TaMgGe, (001)-oriented film, about 14 Å thick (on the ordered crystal's own axes), with Al for the outermost Mg
functional: optB88-vdW
remark: doubtful
WF: 4.60 eV

(10-11) Au2Pd surface (space group No. 166), 13.5 Å film
functional: AM05
WF: 5.03 eV

(010) Sc5YP6 surface (space group No. 12), 5.6 Å film
functional: r²SCAN
WF: 4.37 eV

BaScAs (space group P4/nmm), (101) surface, 15.9 Å film
functional: r²SCAN+SOC
WF: 2.26 eV

(100) Mg2BaSi2 surface (space group No. 139), 6.9 Å film
functional: r²SCAN
WF: 3.47 eV

(110) GaZnScCa surface (space group No. 216), 12.2 Å film
functional: HSE06
WF: 3.40 eV

Heusler HfPd2Al (space group Fm-3m), (110) surface, 9.0 Å film
functional: AM05
WF: 3.78 eV

SnWS2Te2 (space group No. 8), nanosheet, 1 layer
functional: HSE06
remark: doubtful
WF: 5.34 eV